First-principles data

Calculations on neutral Mn_{Cu} in quadruple perovskite GdMn₄Cu₃O₁₂ (40-atom supercell) with DFT (PBEsol) yield an avg. 1NN radial relaxation around the defect (+ outward, − inward) of -0.022 angstrom and a maximum host-atom displacement Δr_max of 0.038 angstrom.